{"formula": "ZrWSe2Te2", "sg": "P2/m", "xc": "PBE+D3(BJ)", "density [g/cm³]": 8.134, "mean distance to the nearest neighbour [Å]": 2.660, "lattice constant a [Å]": 6.141, "lattice constant b [Å]": 3.589, "lattice constant c [Å]": 6.383, "β of the conventional cell [°]": 93.03}
{"formula": "tetragonal ZrSiSe (zirconium silicon selenide)", "sg": "P4/nmm", "measured": "bulk modulus = 80 GPa (tetragonal P4/nmm, 298 K, Birch-Murnaghan fit, B0' = 16, high-pressure synchrotron XRD)", "xc": "DFT (PBE)", "bulk modulus [GPa]": 78}